Simulation summary

At the revPBE+D3(BJ) level, Ba2SbI [P4/mmm] (+1.6% biaxial strain in the (001) plane) shows an E_strain of 4.112 meV/atom and an average in-plane normal stress (+ tensile, − compressive) of 0.957 GPa.
According to PET-MAD-S 1.6 (machine-learned potential), Zn2CdO3 [Imm2] (+1% biaxial strain in the (001) plane) has an E_strain of 0.514 meV/atom and an average in-plane normal stress (+ tensile, − compressive) of 0.608 GPa.
At the r²SCAN level, GaYN2 [P3m1] (+1.2% biaxial strain in the (0001) plane) (remark: doubtful: it includes the strain energy of another functional's geometry) shows an E_strain of 0.954 meV/atom.
At the PBEsol level, rock-salt LiCl [Fm-3m] shows an ε_s of 11.4. When it is measured, the static permittivity is 11.1.
At the TPSS level, Nb2Ti3MoN6 [P4/mmm] (remark: doubtful: it includes the strain energy of another functional's geometry) shows an enthalpy of formation of -1.28 eV atom⁻¹.
According to PBEsol, InCdScO4 [R3m] (-3% biaxial strain in the (11-20) plane) has a strain component in the direction normal to (11-20) of 4.048 %.
According to r²SCAN, Bi2VBa [I4/mmm] has a magnetic moment of 0.00 Bohr magnetons per atom.
At the PBE level, Ge3Si13 [Pm] shows a harmonic mean of the directional hole effective masses of 0.186 mₑ.
According to MACE-MPA-0 (machine-learned potential), FeBi2ScO6 [R3] has a min. optical phonon freq. at Γ (imag. as negative) of 78.09 cm⁻¹.
According to LDA, IrPtSi2 [Pmn21] (+2% biaxial strain in the (001) plane) has a D(E) averaged from about 0.2 eV below to about 0.2 eV above E_F of 0.136 states/eV per atom, an E_strain of 13.14 meV/atom and an average in-plane normal stress (+ tensile, − compressive) of 7.163 GPa.
At the PBE level, AlBN2 [P3m1] (at 20 GPa) shows a min. optical phonon freq. at Γ (imag. as negative) of 146.6 cm⁻¹ and a mean clamped-ion dielectric constant of 4.736.
According to MACE-MPA-0 (machine-learned potential), CuAlCr2S6 [R3] (remark: without LO-TO splitting) has a top zone-centre optical mode of 320 cm⁻¹.
According to PET-OMat-S (machine-learned potential), NiCo2Ag [Pmm2] has a G_Hill of 48.12 GPa, a Young's modulus E in the Hill approximation of 130.4 GPa, a ν_H of 0.355, a polycrystalline P-wave velocity of 4.787 km s⁻¹, an isotropic aggregate V_S of 2.271 km s⁻¹ and a Debye temperature derived from elastic moduli of 326.4 K.
According to PBEsol, calcite-type zinc(II) carbonate (at 15 GPa) has a min. optical phonon freq. at Γ (imag. as negative) of 143.1 cm⁻¹, a mean clamped-ion dielectric constant of 3.564, a mean long-wavelength refractive index of 1.888 and a birefringence Δn (n_e − n_o) of -0.264. Experiment gives ZnCO3 (R-3c) at ambient pressure a refractive index of 1.7. Experiment gives ZnCO3 (smithsonite, R-3c) at ambient pressure a size of the birefringence of 0.23 (at 589 nm).
According to SevenNet-l3i5 (machine-learned potential), Pd2SbHg [Fm-3m] has a G_Hill of 11.01 GPa, a Young's modulus E in the Hill approximation of 31.97 GPa, a single-crystal elastic constant C11 of 118.4 GPa, a single-crystal elastic constant C12 of 109.3 GPa, a single-crystal elastic constant C44 of 19.64 GPa and a ν_H of 0.453.
According to HSE06@PBE, CuPt-ordered AlGaAs2 has a computed E_g of 1.36 eV.
According to PBEsol, Zr4HfO10 [R-3m] (-1% biaxial strain in the (0001) plane) has a mean atomic volume of 10.7 Å^3/atom.
According to revTPSS, SrRuO3 [I4/mcm] has a magnetic moment of 0.39 Bohr magnetons per atom. In experiments on SrRuO3 (orthorhombic perovskite, Pnma), the saturation moment per atom is 0.28 μB.
According to PBE, SnGe4 [I-4m2] (+2.25% shear strain between [100] and [001]) has a ⟨d_NN⟩ of 2.553 Å, a min. Ge–1NN distance of 2.514 Å and a longest Ge bond length in the first coordination shell of 2.664 Å.
According to PBE+U, Pb2CaFeO4 [Pmmm] has a magnetic moment of 0.50 Bohr magnetons per atom.
According to rev-vdW-DF2, CdH2O2 [P-3m1] (+1.5% uniaxial strain along [11-20]) (remark: doubtful) has a harmonic mean of the directional hole effective masses of 1.179 mₑ.
According to PBEsol, Na2NbOsO6 [R-3] has a D(E) averaged from about 0.2 eV below to about 0.2 eV above E_F of 0.398 states/eV per atom.
At the PET-MAD-S 1.6+D3(BJ) (machine-learned potential) level, Sn2Ni2ZrHf [R3m] (-2% uniaxial strain along [0001]) shows a mean atomic volume of 18.4 Å^3/atom.
At the r²SCAN level, FeMnIn2O6 [P21/c] shows a maximum site-projected spin moment of 4.110 μ_B.
At the PBEsol level, WMoN2 [Imm2] (-0.5% uniaxial strain along [010]) shows an a-axis length of 2.836 Å, a b-axis length of 11.32 Å, a unit-cell edge length c of 4.914 Å, a calculated density of 12.96 g cm⁻³, a ⟨d_NN⟩ of 2.160 Å and a min. N–1NN distance of 2.156 Å.
According to GFN1-xTB (tight binding), Ga6ZnSiN8 [P-42m] has a mean atomic volume of 12.8 Å^3/atom.
According to HSE06@PBE, BaCaF2Cl2 [P4mm] (+1.6% uniaxial strain along [001]) has a computed E_g of 6.46 eV.
According to SevenNet-l3i5 (machine-learned potential), cubic caesium lead bromide [Pm-3m] (-1.6% uniaxial strain along [111]) has a min. optical phonon freq. at Γ (imag. as negative) of 11.75 cm⁻¹.
At the GLLB-SC level, LiC [Immm] (remark: doubtful) shows a harmonic mean of the directional hole effective masses of 2.408 mₑ.
At the PBEsol level, ZnMn2CdTe4 [Cm] (+1% biaxial strain in the (001) plane) shows a magnetic moment of 1.25 Bohr magnetons per atom.
At the PBEsol level, Zn2SSe [P-4m2] (-0.5% uniaxial strain along [100]) (remark: without LO-TO splitting) shows a top zone-centre optical mode of 287 cm⁻¹.
According to PBEsol, Si5C4Ge [R3m] (at 12 GPa) (remark: doubtful: the cell's symmetry or starting geometry may have kept it from a lower structure) has a volumetric strain of -7.595 %.